{"compound": "otherwise clean Si(001)-2×1, with its top two layers of Ge", "system": "reaction H* + H* → H2(g) (recombinative desorption) at the two atoms of one dimer (Ge-H and Ge-H), 2.36 nm² cell", "method": "rev-vdW-DF2//r2SCAN+rVV10", "remark": "not checked against measurements; other bonds change too; the surface rearranged as it relaxed", "reaction energy with products at infinite separation [eV]": 0.81, "reaction energy, final state = products on the surface before desorption [eV]": 0.74, "energy required to desorb the gaseous product [eV]": 0.07}
{"compound": "gallium zinc oxide (amorphous, 5 Ga per 1 Zn)", "system": "Ga atom (bonded to 4 O; 2.60 Å from the defect) at interstitial H (charge +1; as a hydroxyl; nearest metals Ga at 2.4 Å, Ga at 2.6 Å, Ga at 2.6 Å, Ga at 2.8 Å and Ga at 3.4 Å)", "method": "HSE06 on r2SCAN geometries", "remark": "such values missed their lab check; a learned potential made the glass; includes a lasting rearrangement of the glass", "⁷¹Ga quadrupole coupling constant (C_Q) [MHz]": 15.1}
{"compound": "GaN", "system": "Li interstitial (Li_{i}), charge +1, no free-carrier scattering, 1e20 defects/cm³, averaged over directions", "method": "PBEsol (partly with r2SCAN force constants) + T-matrix and Boltzmann transport", "remark": "the same calculation in r2SCAN missed its lab check on dopants that give free carriers; the defect's scattering is probably a little low", "κ_L at 200 K [W/(m·K)]": 249, "κ_L at 400 K [W/(m·K)]": 111, "κ_L at 600 K [W/(m·K)]": 73.9}
{"compound": "SiI4 on hydroxylated α-quartz SiO2(0001) with 9.7 geminal (Q2) silanols per nm²", "system": "coverage 0.70 per nm², intact", "method": "RPBE-D3//r2SCAN+rVV10", "remark": "the same calculation in r2SCAN+rVV10 missed its lab check", "E_slab+ads − E_slab − E_ads,free [eV]": -0.49}
{"compound": "ionizing electron–AsH2(NCO) collision in the gas phase that yields the AsH2 cation, a neutral NCO fragment and 2 free electrons", "method": "ωB97M-V//ωB97X-D3(BJ)", "remark": "not checked against measurements", "thermochemical threshold E_th(0 K) [eV]": 12.45}
{"compound": "Mo native oxide, modeled as a-MoO3 with 4.1 OH/nm²", "system": "reaction O-H* + HfCl4 → O-HfCl3* + HCl at a full inhibitor layer of (dimethylamino)trimethylsilane (bound by SiMe3(NMe2) + H* → SiC3H9* + C2H7N; 2.7 per nm²), 1.46 nm² cell, gas at 10 Pa", "method": "transition-state theory on ωB97M-V//r2SCAN+rVV10", "remark": "not checked against measurements; a surface atom is drawn up, over an unknown barrier; from a constrained structure, not a true saddle; one patch of a glass that a learned potential made; the products lie above the transition state; with estimated vibrations", "common logarithm of the net per-site reaction rate in s⁻¹ at 150 °C, competition from other reactions ignored": 2.6, "common logarithm of the net per-site reaction rate in s⁻¹ at 250 °C, competition from other reactions ignored": 2.6, "common logarithm of the net per-site reaction rate in s⁻¹ at 350 °C, competition from other reactions ignored": 2.5}
{"compound": "uncovered monoclinic ZrO2 (-111)", "system": "etch step CH3F(g) → CH3 (on 1 O) + F (on 1 Zr) (CH3F breaking its C-F bond), 1.33 nm² cell", "method": "ωB97M-V//r2SCAN+rVV10", "remark": "not checked against measurements", "adsorption energy before reaction (negative if bound) [eV]": -0.76, "energy change from the separated reactants to the product [eV]": -2.01}
{"compound": "reaction Al(C2H5)3Cl* + ScCp2* → Sc(C2H5)Cp2* + Al(C2H5)2Cl* on Al/Sc-terminated Al3Sc(111)", "method": "rev-vdW-DF2", "remark": "this method puts whole depositions too far uphill", "surface reaction energy ΔE, each adsorbate in its own cell [eV]": -0.24}
{"compound": "MoF6* → MoF5* + F* on Si-terminated tetragonal MoSi2(112) with 16.9 preadsorbed Si atoms/nm²", "system": "1.24 nm² cell", "method": "RPBE//rev-vdW-DF2", "remark": "the layer has a lower arrangement that the search missed; the surface itself rearranges; counts from the reactant's rearranged layer; only an estimate, as no saddle converged; further bonds break past the saddle; the top lies below the separated reactants or products", "E_TS relative to the gas-phase reactant [eV]": -1.91}
{"compound": "short-circuited Mo(110)/Hf0.5Zr0.5O2(001)/Mo(110) capacitor with a polar Pca2_1 film", "system": "8 cation planes thick, ordered alloy, bcc Mo strained to fit the film, abrupt single-domain model, polarization counted from cubic fluorite, with La in place of all the outermost cations and 1/2 O removed for each outermost cation at its top interface, polarized toward the top interface", "method": "r2SCAN+rVV10", "remark": "not checked against measurements", "fraction of the bulk out-of-plane polarization retained at the center of the film [%]": 97}
{"compound": "a shorted capacitor of wurtzite GaN (0001) between B-ended TiB2(0001) electrodes", "system": "8 cation planes thick, AlB2-type TiB2 strained to fit the film, abrupt single-domain model", "method": "HSE06 band edges on the r2SCAN+rVV10 line-up", "remark": "this method missed its lab check; the electrode is strained by up to 5.2%; carriers spilled into the film in r2SCAN+rVV10, so barriers and fields reflect a pinned band edge, not the interface; in GaN, electron barriers came out too high and hole barriers too low", "n-type Schottky barrier with polarisation pointing away from the interface [eV]": 0.28, "n-type SBH (polarization into the interface) [eV]": 1.73, "hole injection barrier at the electrode from which the polarization points away [eV]": 2.94, "hole Schottky barrier height with polarization pointing toward the interface [eV]": 1.49}
{"compound": "an isolated pair of neutral Be and Sn atoms", "system": "lowest electronic state found, head-on collision, by centre-of-mass energy", "method": "scalar-relativistic CCSD(T)", "remark": "not checked against measurements", "distance of closest approach r_0 at E = 1000 eV [Å]": 0.3686, "distance of closest approach r_0 at E = 3000 eV [Å]": 0.230}